First-principles data

r2SCAN+rVV10 gives ThTlPb4(001) (P4/mmm, tetragonal) a surface energy σ of 0.43 J m⁻².
r2SCAN+rVV10 gives W2TcSn(111) (Fm-3m, cubic) (another cut) (remark: perhaps lowered by a distortion) a surface energy σ of 2.14 J m⁻².
DFT-PBE gives Sr2LaCu4(0001) (R-3m, rhombohedral) a surface energy σ of 0.26 J m⁻².
DFT (r2SCAN) predicts that CaScRh2(331) (Fm-3m, cubic) has a surface energy σ of 1.43 J m⁻².
DFT (r2SCAN) gives ScZrV2Si2(001) (P4mm, tetragonal) a surface energy σ of 1.48 J m⁻².
DFT (r2SCAN) predicts that the (001) surface of BaSc4Au3Sn (P4/nmm) has a surface energy σ of 0.26 J m⁻².
DFT (r2SCAN) gives ScRh3C(210) (Pm-3m, cubic) a surface energy σ of 2.15 J m⁻².
r2SCAN+rVV10 predicts that BaNiRuP2(001) (P4/nmm, tetragonal) (no spin) has a surface energy σ of 0.97 J m⁻².
r2SCAN+rVV10 gives rhombohedral LaOF(0001) (R-3m, rhombohedral) a surface energy σ of 0.56 J m⁻².
DFT (r2SCAN) predicts that PrFeSi3(112) (I4mm, tetragonal) has a surface energy σ of 1.20 J m⁻².
DFT (r2SCAN) gives B2 VMn(100) a surface energy σ of 2.25 J m⁻².
r2SCAN+rVV10 predicts that Sc3SnB(100) (Pm-3m, cubic) has a surface energy σ of 1.58 J m⁻².
r2SCAN+rVV10 gives the (100) surface of K2BaO2 (P-4m2) (another cut) (remark: may be polar) a surface energy σ of 0.43 J m⁻².
DFT (r2SCAN) gives MgMoO3(001) (C2/m, monoclinic) a surface energy σ of 0.94 J m⁻².
DFT (r2SCAN) gives Nb3Ru2CuSn3(110) (Imm2, orthorhombic) (remark: may be polar) a surface energy σ of 1.94 J m⁻².
DFT (r2SCAN) gives La2ON(001) (P4/mmm, tetragonal) a surface energy σ of 0.80 J m⁻².
r2SCAN+rVV10 predicts that CsYbP(001) (P4/nmm, tetragonal) has a surface energy σ of 0.18 J m⁻².
DFT (r2SCAN) gives the (11-22) surface of CaLaSi (P63/mmc) a surface energy σ of 0.64 J m⁻².
DFT-PBE predicts that CaLaTa2N4(001) (P2/m, monoclinic) has a surface energy σ of 1.10 J m⁻².
DFT-PBE predicts that Ni5S8(0001) (R-3m, rhombohedral) (no spin) has a surface energy σ of 0.28 J m⁻².
DFT (r2SCAN) predicts that ThNF(201) (Pnma, orthorhombic) has a surface energy σ of 0.99 J m⁻².
DFT-PBE gives BaPt2Ag2(112) (I4/mmm, tetragonal) a surface energy σ of 0.65 J m⁻².
DFT-PBE gives LaRe2(111) (Fd-3m, cubic) (another cut) a surface energy σ of 1.37 J m⁻².
DFT (r2SCAN) predicts that Ba2PdAg(331) (Fm-3m, cubic) has a surface energy σ of 0.49 J m⁻².
DFT (r2SCAN) predicts that Ba2La2Cu13(0001) (R-3m, rhombohedral) has a surface energy σ of 0.16 J m⁻².
r2SCAN+rVV10 gives the (001) surface of WMo2S6 (Cmcm) a surface energy σ of 0.19 J m⁻².
DFT (r2SCAN) predicts that the (110) surface of HfNF (Fdd2) has a surface energy σ of 1.28 J m⁻².
DFT (r2SCAN) gives ThNi2B2C(110) (I4/mmm, tetragonal) (no spin) a surface energy σ of 1.77 J m⁻².
DFT (r2SCAN) gives PbOF(001) (P-4m2, tetragonal) (another cut) (remark: perhaps lowered by a distortion) a surface energy σ of 0.63 J m⁻².
r2SCAN+rVV10 predicts that CuTi2TaS6(11-20) (R-3, rhombohedral) has a surface energy σ of 0.65 J m⁻².
r2SCAN+rVV10 gives the (0001) surface of berndtite (SnS2) (P-3m1, trigonal) a surface energy σ of 0.14 J m⁻².
r2SCAN+rVV10 predicts that LuPd2Ge2(001) (I4/mmm, tetragonal) has a surface energy σ of 1.51 J m⁻².